one Ca atom on free-standing monolayer 1H-MoSe2 with two Se vacancies, one in each face and as close as they can be, at the transition state for passing through / r²SCAN+rVV10 / out-of-plane distance from the center plane of the sheet: 0.00 Å / atoms-in-molecules (AIM) charge on Ca: 1.22 e / m_Hirshfeld(Ca): 0.00 Bohr magnetons / total magnetic moment: 0.0 Bohr magnetons / shortest calcium–molybdenum distance: 2.58 Å / shortest calcium–selenium distance: 3.15 Å
isolated Sc atom on substrate-free 1T-ZrS2 single layer with a cross-layer S vacancy pair on nearest-neighbour top and bottom sites, at the saddle point for penetration through the sheet / r²SCAN+rVV10 (remark: the highest hop lies on one face, not in the crossing) / out-of-plane distance from the center plane of the sheet: 2.26 Å / atoms-in-molecules (AIM) charge on Sc: 1.42 e / shortest scandium–sulfur distance: 2.38 Å / shortest scandium–zirconium distance: 2.96 Å / sheet deformation energy: 1.78 eV
Pb adatom on freestanding h-BN (monolayer) with a four-atom pore, made by removing one N and its three neighbours, with each of the 6 rim atoms capped by a single H, at the saddle point for penetration through the sheet / r²SCAN+rVV10 / out-of-plane distance from the center plane of the sheet: 0.04 Å / atoms-in-molecules (AIM) charge on Pb: 0.05 e / m_Hirshfeld(Pb): 0.00 Bohr magnetons / total magnetic moment: 0.0 Bohr magnetons / shortest lead–hydrogen distance: 2.25 Å / shortest lead–nitrogen distance: 2.58 Å
one C atom on free-standing monolayer h-BN with a divacancy, at the transition state for passing through / r²SCAN+rVV10 (remark: the top is a crossing of two spin states, not a saddle) / vertical distance from the central plane of the sheet: 0.01 Å